Computed values

When the reaction Mo((CH3)3CN)2(NH2)* → Mo((CH3)3CN)(NH2)* + (CH3)3CN* on Mo/N-terminated β-Mo2N(001) is calculated with rev-vdW-DF2 (remark: this method puts whole depositions too far uphill; the program warned about an electronic state), the reaction energy for separately adsorbed reactants and products is -0.13 eV.
We ran ωB97M-V/C-PCM//B3LYP-D4 on the oxidation of the Ge–Si bond in the SiGe cluster model GeH(SiH3)2-SiH3 by H2SO5 in aqueous solution (3 extra explicit H2O, preassociated etchant at 1 mol/L, concerted oxidation) (remark: this method missed its lab check; probably too high, as this functional overestimates saddles with a long O-O bond; ωB97M-V's barriers for Ge and SiGe are far above those from measured etch rates) and found that its Δ‡G at 25 °C (greatest increase from the reactants or any preceding local minimum) is 141.6 kJ/mol and its log10 of the reaction rate per bond in 1/s from the Eyring equation at 25 °C with the preassociated etchant complex at 1 M is -12.0.
We ran r2SCAN meta-GGA on an O atom (bonded to 2 In, 1 Ga and 1 Zn; 3.85 Å from the defect) at interstitial H (charge +1; as a hydroxyl; nearest metals Zn at 2.3 Å, In at 2.6 Å, In at 2.6 Å, In at 2.6 Å and In at 3.0 Å) in amorphous oxide with a metal composition of In:Ga:Zn = 3:1:1 (remark: not checked against measurements; a learned potential made the glass; the structure isn't a minimum in HSE06; includes a lasting rearrangement of the glass; without the cell's charged background, about 0.2 eV higher per unit of positive charge; with the core hole its sign may differ) and found that its ΔE_B(O 1s, initial state) with respect to the pristine-film O average is 0.26 eV and its initial-state O 1s core-level binding energy shift relative to the same atom in the defect-free structure is 0.06 eV.
We ran TASK on r²SCAN geometries on MgZnO2 (Pmc21) with Al on 6.25% of the Mg sites (1.3×10²¹ cm⁻³) (ordered alloy, periodic array of neutral dopants, at the undoped r2SCAN lattice, no spin-orbit coupling) (remark: the same calculation in HSE06 missed its lab check) and found that its conductivity effective mass along a for the undoped host with rigid bands filled to the same electron concentration is 0.502 m₀, its conductivity effective mass along b for the undoped host with rigid bands filled to the same electron concentration is 0.531 m₀ and its Drude effective mass in the c direction of the dopant-free host with the same number of electrons in rigid bands is 0.513 m₀.
When gaseous GeH(NH2)3 (name: triaminogermane) is calculated with binary-encounter-Bethe (BEB) theory on Hartree-Fock orbitals with an ωB97M-V threshold (remark: this method missed its lab check), the maximum total electron ionization cross section σ_max is 11.1 Å².
We ran PBEsol on r²SCAN geometries on Cd diffusion by exchange with a vacancy in IrAl intermetallic (Pm-3m, No. 221) (substituting for Al, as a complex with a vacant Al site) (remark: the same calculation in r2SCAN missed its lab check) and found that its extrinsic diffusion activation energy (fixed vacancy concentration) is 2.41 eV.
When a Cl atom (bonded to Zn of the surface; accepting 2 H bonds from O) of reacted SiMe3Cl (split into C3H10OSi (with OH from the slab, with no bond to the surface) and Cl (on Zn)) on hydroxylated wurtzite ZnO(10-10), with 3.0 terminal OH, 3.0 bridging OH and 3.0 H2O per nm² (coverage 0.75 per nm²) is calculated with r²SCAN+rVV10 (remark: other products may be lower), the bond length between adsorbate Cl and surface Zn is 2.24 Å, the shortest H···acceptor distance among hydrogen bonds accepted from O is 2.26 Å and the vertical position with respect to the top non-H surface atom prior to adsorption is 0.6 Å.
When a nearest-neighbor Ti_Hf–Li_i pair in monoclinic HfO2 (P2_1/c, No. 14) (total magnetic moment 1 μB for q = +2 and 0 μB for q = +1) is calculated with r2SCAN meta-GGA (remark: the same atoms are lower as another defect; one charge would lose its carrier to a band; the host itself traps this carrier about as well; this method missed its lab check), the (2+/1+) defect level above the top of the valence band is -0.33 eV and the (2+/1+) defect level below the bottom of the conduction band is 4.91 eV.
We ran LAK on r²SCAN geometries on an O atom (bonded to 2 Ga; 1.75 Å from the defect) at interstitial H (charge -1; as a hydroxyl; nearest metals Zn at 2.3 Å, Ga at 2.6 Å, In at 2.7 Å, In at 2.7 Å and In at 2.8 Å) in amorphous oxide with a metal composition of In:Ga:Zn = 1:2:1 (remark: such values missed their lab check; a learned potential made the glass; metals trap two of the electrons, and in HSE06 such forms are almost never as stable as charge +1; includes a lasting rearrangement of the glass) and found that its ¹⁷O quadrupole coupling constant (C_Q) is 5.34 MHz.
We ran PBEsol on rescaled r²SCAN geometries on an excess oxygen atom in a-Ti42C17N41 (individual cell, highest-lying saddle on the easiest path for long-range transport, Ti at 1.85, 2.02, 2.12 Å, zero-point vibrational energy omitted) (remark: not checked against measurements; an unconverged hop may be higher; for H in metallic glasses such barriers are mostly above the measured ones; a learned potential made the glass) and found that its activation energy Q_p for permeation from gaseous triplet O2 on a per-atom basis is -0.43 eV.
When bond cleavage in HCOOH* to yield CHOH* and O* on Ru(10-15) with an acetylacetonate adlayer of 1.8 ligands nm⁻² (1.69 nm² cell, acac: acetylacetonate) is calculated with optB88-vdW//rev-vdW-DF2 (remark: the same calculation in rev-vdW-DF2 missed its lab check on clean surfaces' barriers; the barrier may be far too high, as the path may not begin at the reactant's lowest pose; the barrier may be too low, as DFT didn't follow the whole path; the clean surface was searched harder than the layer; the clean surface's value is doubtful; the clean surface's cell may differ in width), the E_TS(covered) − E_TS(clean), both relative to the gas phase is -0.12 eV.
We ran HSE06 hybrid DFT on Fe_B in cubic BAs (total magnetic moment 5 μB for q = 0 and 4 μB for q = -1) (remark: the spin is unsure; such energies were too low in their lab check) and found that its vertical transition energy for radiative electron capture, initial charge state 0 is 1.24 eV, its vertical excitation energy from the defect level to the CBM, initial charge state -1 is 1.32 eV, its vertical emission energy for radiative capture of a hole by the defect in charge state -1 is 0.51 eV and its vertical absorption energy for exciting a valence band electron to the defect at charge 0 is 0.59 eV.